First-principles data

compound & system & theory & result \\
\hline
gaseous OSiMe3 & name: trimethylsiloxyl radical & ωB97M-V//ωB97X-D3(BJ) & cation energy change on optimisation from the neutral molecule's geometry (cation isomerises) -4.30 eV; ΔE for anion relaxation from the neutral equilibrium structure -0.55 eV \\
gaseous GeH2(CF3) & name: dihydrido(trifluoromethyl)germanium & ωB97M-V//ωB97X-D3(BJ) & change in cation energy upon geometry optimization from the neutral structure -0.96 eV; ΔE for anion relaxation from the neutral equilibrium structure -0.73 eV \\
gaseous MoCl5(SH) & name: pentachloro(sulfanyl)molybdenum & ωB97M-V//ωB97X-D3(BJ) & cation energy change on optimisation from the neutral molecule's geometry (cation isomerises) -2.68 eV; ΔE for anion relaxation from the neutral equilibrium structure -0.37 eV \\
gaseous Ir(MeCp)(CO)2 & name: dicarbonyl(methylcyclopentadienyl)iridium & ωB97M-V//ωB97X-D3(BJ) & change in cation energy upon geometry optimization from the neutral structure -0.36 eV \\